Computed values

- Fe2CoNi2 (I4mm), (110) surface, 5.2 Å film: GGA-PBEsol γ_surf 2.76 J/m2
- CIn2La6O (P4/mmm, #123), N replacing O, site fraction 1/4: GGA-PBE substitution energy 2.80 eV
- α-NaS, (10-10) slab, d_slab = 17.6 Å: PW91 E_vac − E_CBM 3.40 eV
- InGaPAs (R3m), neutral P vacancy, 28-atom cell, from the pure elements: GGA-PBE E_form 2.39 eV